Computed values

| Compound | Theory | Remark | Neutral-defect formation energy (tungsten-rich, C from graphite) [eV] | Neutral-defect formation energy (sulfur-rich, C from graphite) [eV] |
|---|---|---|---|---|
| double C substitution at adjacent upper and lower S sites of an isolated 2H-WS2 monolayer | HSE06 hybrid DFT | a lower bound, as the guest's own compounds aren't counted; not checked against measurements | 4.65 | 7.39 |